We ran r2SCAN on a Zr4ZnGaC2(11-20) slab (P-6m2, No. 187) (8.2 Å slab) and found that its density of states within about 0.2 eV of the Fermi level is 0.610 states/eV per atom.
When HfNbCS (P-6m2, No. 187) is calculated with HISS, the density of states within about 0.2 eV of the Fermi level is 0.259 states/eV per atom.
When the (001) surface of WCr (Imma) (8.5 Å film) is calculated with r2SCAN, the density of states within about 0.2 eV of the Fermi level is 0.864 states/eV per atom.
We ran BEEF-vdW on Cu3Si (Pm-3m) and found that its density of states within about 0.2 eV of the Fermi level is 0.283 states/eV per atom and its mean Fermi velocity is 9.998 10⁵ m/s.